Within r²SCAN with HSE06 band edges, Pb on Ga's site in α-Ga2O3 (space group R-3c) (with the pure elements as reservoirs) (remark: not checked against measurements) is found to have a formation energy ΔEf with the Fermi level at the center of the bandgap of 3.52 eV and an energetically most favorable charge state, Fermi level halfway between VBM and CBM of 1 e.
a single B adatom on Ag(111) was studied in transition-state theory on RPBE with r²SCAN+rVV10's prefactor (remark: the same calculation in r2SCAN+rVV10 missed its lab check on barriers; only a scale, as the barrier is under 3 kT), where its single-path hopping rate in the most favorable direction at 25 °C equals 1.5e+12 s⁻¹, its single-path hopping rate in the most favorable direction at 100 °C equals 2.1e+12 s⁻¹, its single-path hopping rate in the most favorable direction at 250 °C equals 3.2e+12 s⁻¹ and its single-path hopping rate in the most favorable direction at 400 °C equals 3.9e+12 s⁻¹.
Substitutional Al on the Si site adjacent to a N vacancy in sinoite (Si2N2O) (charge -1, spin 1/2, about C1 symmetry, nucleus: O with 2 Si at 1.62 to 1.65 Å, 1.65 Å from the atom with the most spin) was studied in PBEsol on HSE06 geometries, where its ¹⁷O hyperfine coupling (Axx + Ayy + Azz)/3 equals -24.3 MHz, its ¹⁷O anisotropic HFCC A_aniso (A∥ = A_iso + 2A_aniso) equals -5.70 MHz, its ¹⁷O quadrupole coupling constant equals -4.81 MHz and its N↑ − N↓ in the atom's Voronoi cell equals 0.037 electrons.
the La–Tl pair (neutral atoms, isolated) (lowest potential curve found, separated-atom asymptote set to zero) was studied in scalar-relativistic PBE0 (remark: not checked against measurements), where its potential energy of interaction with the atoms 0.4 Å apart equals 9495.8 eV, its potential energy of interaction with the atoms 0.45 Å apart equals 6670.9 eV, its potential energy of interaction with the atoms 0.5 Å apart equals 4840.7 eV, its potential energy of interaction with the atoms 0.6 Å apart equals 2671.4 eV, its potential energy of interaction with the atoms 0.7 Å apart equals 1546.0 eV and its potential energy of interaction with the atoms 0.8 Å apart equals 941.9 eV.
A Zn atom (bonded to 4 O at 1.86 to 2.23 Å) in low-density amorphous structure of InGaZnO4 at 5.53 grams per cubic centimetre (quenched, defect-free, sample ID 5) was studied in HSE06 on r²SCAN geometries (remark: such values missed their lab check; a learned potential made the glass), where its C_Q(⁶⁷Zn) equals 30.9 MHz.
The reaction PH3(g) → PH2* + H* (dissociative adsorption) at neighbouring atoms of two dimers in one row (bare Si and bare Si) on otherwise H-terminated Si(001)-(2×1) (periodic surface cell, 2.36 nm²) was studied in r²SCAN+rVV10, where its transition-state interatomic distance of the P–Si bond made in the reaction equals 2.26 Å, its transition-state interatomic distance of the H–Si bond made in the reaction equals 2.10 Å, its R(P-H) in the transition-state geometry, bond broken equals 1.56 Å and its lower limit of the transition-state imaginary frequency equals 343 1/cm.
Within DD-PBE0 on HSE06 geometries, substitutional B on the Al site adjacent to an Al vacancy in wurtzite AlN (space group No. 186) (charge 0, spin 3/2, about C1 symmetry, nucleus: Al with 4 N at 1.86 to 1.93 Å, 3.57 Å from the atom with the most spin) (remark: the isotropic part lacks core polarization) is found to have an isotropic hyperfine parameter a for ²⁷Al of -8.69 MHz and a ²⁷Al anisotropic hyperfine constant b (A∥ = a + 2b) of 0.38 MHz.
Within HSE06 on r²SCAN+rVV10 geometries, the N-site O impurity paired with one Ga vacancy at the (10-10) wall between 180° domains in wurtzite GaN (zigzag inversion domain boundary IDB*, charge state -2, defect at fractional coordinates (0.333, 0.667, 0) and (-0.333, 0.333, 0) of the non-polar parent cell, one defect per 99 Å² of wall) (remark: not checked against measurements; uncorrected for its images' field, which can attract the wall) is found to have a binding energy between defect and domain wall, Eb > 0 for attraction of 0.670 eV and an unsigned energy difference of the defect between the two domains of 0.000 eV.
Within DFT (r2SCAN), an In atom (bonded to 6 O; 3.45 Å from the defect) at interstitial H (charge -1; as H on metal; nearest metals In at 1.8 Å, In at 2.1 Å, Zn at 2.5 Å, Ga at 2.5 Å and Zn at 3.2 Å) in amorphous indium gallium zinc oxide with an atomic ratio of In:Ga:Zn = 4:2:3 (remark: not checked against measurements; a learned potential made the glass; usually not the lowest form at this charge; without the cell's charged background, about 0.2 eV higher per unit of positive charge; with the core hole its sign may differ) is found to have an initial-state chemical shift of the In 1s binding energy from its mean in the defect-free film of -0.17 eV and an initial-state indium 1s core-electron binding energy minus that of the same atom without the defect of -0.04 eV.
Within r²SCAN ΔSCF, an In atom (neighbours O at 2.09, 2.13, 2.15, 2.23 and 2.27 Å; H at 1.98 Å; nearest metal In at 3.12 Å; 1.98 Å from the defect) at interstitial H (charge -1; as H on metal; nearest metals In at 2.0 Å, In at 2.0 Å, In at 2.5 Å, In at 3.0 Å and Zn at 3.1 Å) in amorphous indium gallium zinc oxide with an atomic ratio of In:Ga:Zn = 10:1:1 (remark: not checked against measurements; a learned potential made the glass; usually not the lowest form at this charge; without the cell's charged background, about 0.2 eV higher per unit of positive charge) is found to have a XPS chemical shift ΔEb of the In 3d level relative to its mean in the defect-free film of -0.38 eV.
YCoAl2 (space group No. 63) (at the r2SCAN equilibrium geometry, lattice constants ordered a < c < b) was studied in hybrid DFT (HSE06), where its ρ₀λ product along a (constant mean free path approximation) equals 10.9 ×10⁻¹⁶ Ω m², its (ρ₀λ)_b, constant mean free path equals 18.0 ×10⁻¹⁶ Ω m², its (ρ₀λ)_c, constant mean free path equals 12.9 ×10⁻¹⁶ Ω m² and its ρλ product (constant mean free path, from the direction-averaged conductivity) equals 13.4 ×10⁻¹⁶ Ω m².
the reaction Mo(PF3)5* → Mo(PF3)4* + PF3* on Si-terminated Mo3Si(110) was studied in rev-vdW-DF2, where its Mo–F distance in the transition state, breaking bond equals 2.74 Å, its magnitude of the imaginary frequency at the transition state in the rigid-slab approximation equals 28 1/cm, its net QTAIM charge on the adsorbate in the transition state equals -0.58 e and its change in forward activation energy on including zero-point energy equals 0.00 eV.
the O-site F dopant in amorphous InGaZnO (In/Ga/Zn = 2/1/3) (O site, original bond lengths Ga–O 1.86 Å, Zn–O 1.99 and 2.07 Å, In–O 2.24 Å) was studied in DFT (r2SCAN) (remark: a learned potential made the glass; not checked against measurements; one site in one model), where its E_CBM - E(+/−) equals -0.82 eV.
Within r²SCAN+rVV10, a free-standing (111) film of 8 cation layers cut from monoclinic (P21/c) ZrO2 (with 4 H2O taken up on each face per 49 Å² cell) (remark: not checked against measurements; sensitive to the arrangement of H; the k-mesh can miss a band edge) is found to have an ionisation energy I (mean of top and bottom faces) of 6.42 eV, a χ (mean of both faces) of 2.21 eV and a calculated electronic band gap (counting any surface states) of 4.21 eV.
Within HSE06 ΔSCF on r²SCAN+rVV10 geometries, an F atom (in F5W; bonded to W; one of 2 alike) of reacted WF6 (split into F5OW (with O from the slab, on Hf) and F (on Hf)) on HfO2(001) (monoclinic, clean surface) (areal coverage of 0.95 per square nanometer) (remark: not checked against measurements; the surface is metastable, as it has a lower form; other products may be lower; less sure, as electrons probably drifted into a level that the hole pulls down) is found to have a F 1s binding energy minus that of F bonded to W in gaseous WF6 of -1.08 eV.
Within r²SCAN+rVV10, polar orthorhombic (Pca21) ZrO2 with Y on 3.12% of the cation sites and F on 1.56% of the anion sites (zero stress, one Zr31YO63F SQS supercell, coherent switching, oxygen moving across the cation planes, Pbcm pathway) is found to have a cell volume per cation at the saddle point of 33.25 Å^3 and a calculated electronic band gap (at the transition state) of 4.50 eV.